Computed values

Ta₂Pt₃S₂Se₈ [P1̄], Sb-for-Ta substitution (Sb_Ta), 1 of 4 replaced; optB88-vdW; density of states within about 0.4 eV of the Fermi level: 0.229 states/eV per atom
rock-salt HfC [Fm-3m], Pd substituting for Hf, 25% Pd; HSEsol; density of states within about 0.4 eV of the Fermi level: 0.293 states/eV per atom
ordered In₀.₅Ga₁.₅NAs [Pm], neutral vacant As site (Va_As) (next to 4 Ga), calculated in a cell of 32 atoms; OFR2; density of states within about 0.4 eV of the Fermi level: 0.090 states/eV per atom
AgIn₂Ga₉ [P4/mmm], neutral vacant In site (Va_In), calculated in a cell of 24 atoms; HISS; density of states within about 0.4 eV of the Fermi level: 0.341 states/eV per atom